Crystal & Symmetry & Functional & Remark & Mixing enthalpy with respect to R32 Ta$_3$Nb$_3$Pt$_2$ and R32 Ta$_3$Nb$_3$Pd$_2$ [meV/atom] \\
\hline
Ta$_6$Nb$_6$PdPt$_3$ & R3, no. 146 & mBEEF & doubtful: it includes the strain energy of another functional's geometry & -0.242 \\
Ta$_3$Nb$_3$PdPt & R3, no. 146 & optB88-vdW & doubtful: it includes the strain energy of another functional's geometry & -2.368 \\